DFT results

With HISS+SOC, we obtain for rhombohedral Ca3LaY3O9 (R3) a calculated band gap of 6.27 eV.
With r²SCAN, we obtain for Cr3Si-type Mo3Si (on the lattice of Ti3Si) a lowest optical phonon at the zone centre (negative if imaginary) of 132.4 cm⁻¹.
Calculations on tetragonal AgAlSiTe4 (I-4) with PET-OMAD-S (machine-learned potential) yield a formation energy of -0.18 eV per atom.
Calculations on tetragonal MgNbGa2 (P4/mmm) with GGA-PBEsol yield an elastic constant C13 of 88.30 GPa, an elastic constant C33 of 180.7 GPa, an elastic constant C44 of 75.88 GPa, a Poisson's ratio (Hill average) of 0.279, a longitudinal speed of sound in a polycrystal of 5.335 km/s and a transverse speed of sound in a polycrystal of 2.954 km/s.
With HSE, we obtain for triclinic La3AuS6 (P-1) a lattice constant a of 4.564 Å, a lattice constant b of 6.849 Å, a lattice constant c of 8.544 Å, a density of 5.158 g/cm³, a mean distance to the nearest neighbour of 2.599 Å and a shortest distance from S to its first shell of neighbours of 2.354 Å.
Calculations on orthorhombic Al6P2As3Sb (Pmm2) with GGA-PBEsol yield a longitudinal speed of sound in a polycrystal of 6.029 km/s, a transverse speed of sound in a polycrystal of 3.379 km/s and an elastic Debye temperature of 394.1 K.
With r2SCAN+D3(BJ), we obtain for rhombohedral Sc2AsPO6 (R3m) a formation energy of -2.66 eV per atom.
With TPSS, we obtain for Rb2YScS4 (P-3m1) a calculated smallest direct gap of 2.727 eV.
With r2SCAN+D3(BJ), we obtain for orthorhombic CN2OS2 (P212121) (remark: without LO-TO splitting) a highest zone-center phonon of 2219 cm⁻¹.
Calculations on V2Nb2MoWP6 (R3) with optB86b-vdW yield a density of states within about 0.4 eV of the Fermi level of 0.468 states/eV per atom.
With HSE06+D3(BJ), we obtain for rhombohedral MgVI4 (R-3m) (+3.6% uniaxial strain along [11-20]) a lowest optical phonon at the zone centre (negative if imaginary) of 20.45 cm⁻¹.
With PET-OMAD-S (machine-learned potential), we obtain for CaMg2NBi (P4/mmm) a bulk modulus of 71 GPa.
With HISS, we obtain for rhombohedral BeCd2Zn2Te5 (R3m) a volume of 29.7 Å³ per atom.
Calculations on tetragonal Mg4RhCu (I422) with optB88-vdW (remark: doubtful: it includes the strain energy of another functional's geometry) yield a formation energy of -0.32 eV per atom.
With HSE, we obtain for orthorhombic LaAg3Si2 (Cmmm) a formation energy of -0.18 eV per atom.
Calculations on monoclinic Mg2MnI6 (C2/m) with HSE yield an electron effective mass of 0.89 electron masses.